An O atom (neighbours Ga at 1.86 Å (which has 4 O), Zn at 1.86 Å (4 O), Ga at 1.90 Å (4 O)) in a-InGaZnO$_4$ at a low density of 5.53 g/cm³ (undefected host, quenched structure no. 6) was studied in LAK ΔSCF on r2SCAN geometries (remark: not checked against measurements; a learned potential made the glass), where its XPS chemical shift ΔE$_b$ of the O 1s level relative to its mean in the defect-free film equals -0.12 eV.